Calculated properties

Formula & System & Method & Remark & Initial-state In 1s binding energy relative to the average for indium in the defect-free film [eV] & In 1s binding energy shift in the initial-state approximation, relative to the same atom without the defect [eV] \\
\hline
amorphous In-Ga oxide (In:Ga = 1:5) & In atom (bonded to 5 O and 1 H; to 5 O without the defect; 2.34 Å from the defect) at interstitial H (charge -1; as H on metal; nearest metals Ga at 1.6 Å, In at 2.3 Å, Ga at 3.0 Å, In at 3.1 Å and Ga at 3.2 Å) & r2SCAN meta-GGA & not checked against measurements; a learned potential made the glass; usually not the lowest form at this charge; without the cell's charged background, about 0.2 eV higher per unit of positive charge; with the core hole its sign may differ & 0.47 & 0.05 \\
amorphous mixed oxide of indium, gallium and zinc in the atomic proportions 3:2:1 & In atom (with a share of the trapped electrons; neighbours O at 2.11, 2.12 and 2.17 Å; nearest metal In at 2.90 Å; 3.02 Å from the defect) at interstitial H (charge -1; as a hydroxyl; nearest metals Ga at 2.4 Å, In at 2.5 Å, In at 2.8 Å, In at 3.0 Å and In at 3.6 Å) & r2SCAN meta-GGA & not checked against measurements; a learned potential made the glass; it may ionize in a larger cell; metals trap two of the electrons, and in HSE06 such forms are almost never as stable as charge +1; without the cell's charged background, about 0.2 eV higher per unit of positive charge; with the core hole its sign may differ & 0.10 & -0.14 \\
amorphous In-Zn oxide (In:Zn = 1:5) & In atom (bonded to 5 O; to 4 O without the defect; 3.72 Å from the defect) at an O vacancy holding one H (charge -1; as H on metal; the missing O was bonded to 2 In and 2 Zn; nearest metals Zn at 1.8 Å, In at 2.3 Å, In at 2.4 Å, Zn at 2.7 Å and Zn at 3.6 Å) & r2SCAN meta-GGA & not checked against measurements; a learned potential made the glass; it may ionize in a larger cell; metals trap two of the electrons, and in HSE06 such forms are almost never as stable as charge +1; without the cell's charged background, about 0.2 eV higher per unit of positive charge; with the core hole its sign may differ & 0.52 & 0.01 \\
amorphous InGaO_x (In/Ga = 2/1) & In atom (bonded to 6 O and 1 H; to 6 O without the defect; 2.13 Å from the defect) at interstitial H (charge -1; as H on metal; nearest metals In at 1.8 Å, In at 2.0 Å, In at 2.1 Å, Ga at 3.2 Å and In at 3.5 Å) & r2SCAN meta-GGA & not checked against measurements; a learned potential made the glass; usually not the lowest form at this charge; without the cell's charged background, about 0.2 eV higher per unit of positive charge; with the core hole its sign may differ & 0.25 & 0.30 \\
amorphous mixed oxide of indium, gallium and zinc in the atomic proportions 4:2:3 & In atom (bonded to 4 O; 2.86 Å from the defect) at an O vacancy with one H 2.7 Å away (charge -1; as H on metal; the missing O was bonded to 1 In, 1 Ga and 1 Zn; the metals nearest to the vacant site are Zn at 1.8 Å, In at 1.8 Å, In at 2.8 Å, In at 2.9 Å and Ga at 3.1 Å) & r2SCAN meta-GGA & not checked against measurements; a learned potential made the glass; metals trap two of the electrons, and in HSE06 such forms are almost never as stable as charge +1; without the cell's charged background, about 0.2 eV higher per unit of positive charge; with the core hole its sign may differ & 0.32 & -0.04 \\
amorphous mixed oxide of indium, gallium and zinc in the atomic proportions 10:1:1 & In atom (with a share of the trapped electrons; neighbours O at 2.09, 2.13, 2.20 and 2.20 Å; nearest metal In at 2.88 Å; 2.76 Å from the defect) at interstitial H (charge -1; as a hydroxyl; nearest metals In at 2.7 Å, In at 2.8 Å, In at 2.8 Å, In at 3.0 Å and In at 3.0 Å) & r2SCAN meta-GGA & not checked against measurements; a learned potential made the glass; metals trap two of the electrons, and in HSE06 such forms are almost never as stable as charge +1; includes a lasting rearrangement of the glass; without the cell's charged background, about 0.2 eV higher per unit of positive charge; with the core hole its sign may differ & 0.46 & 0.13 \\
amorphous InZnO_x (In/Zn = 1/1) & In atom (bonded to 5 O; 2.99 Å from the defect) at an O vacancy with one H 2.2 Å away (charge -1; as H on metal; the missing O was bonded to 2 In and 1 Zn; the metals nearest to the vacant site are Zn at 1.7 Å, In at 1.7 Å, In at 1.9 Å, Zn at 3.1 Å and Zn at 3.5 Å) & r2SCAN meta-GGA & not checked against measurements; a learned potential made the glass; it may ionize in a larger cell; metals trap two of the electrons, and in HSE06 such forms are almost never as stable as charge +1; without the cell's charged background, about 0.2 eV higher per unit of positive charge; with the core hole its sign may differ & -0.12 & 0.02 \\
amorphous mixed oxide of indium, gallium and zinc in the atomic proportions 5:1:6 & In atom (neighbours O at 2.04, 2.04, 2.06 and 2.06 Å; nearest metal Ga at 3.16 Å; 2.24 Å from the defect) at an O vacancy (charge +2; the missing O was bonded to 2 In and 2 Zn; nearest metals Zn at 2.2 Å, In at 2.2 Å, Zn at 2.6 Å, In at 2.6 Å and Ga at 3.3 Å) & r2SCAN meta-GGA & not checked against measurements; a learned potential made the glass; without the cell's charged background, about 0.2 eV higher per unit of positive charge; with the core hole its sign may differ & 0.62 & 0.41 \\